Calculated properties

magnesium cadmium iron sulfide Mg₅Cd₂Fe₂S₁₀ (P3̄m1, no. 164)
functional: r2SCAN+rVV10
calculated E_gap: 0.66 eV

TlCuFe2Se2S2 (I-4m2)
functional: DFT-HSE06
calculated E_gap: 1.35 eV